1. gaseous GaMe(OSiMe3), name: methyl(trimethylsiloxo)gallium: PBE0-D3(BJ)//ωB97X-D3(BJ) (remark: not checked against measurements) IP_vert 7.47 eV, adiabatic ionization energy 6.29 eV, vertical EA 1.01 eV, adiabatic electron affinity (AEA) 1.48 eV, E(neutral) − E(anion) at the anion's equilibrium geometry 1.83 eV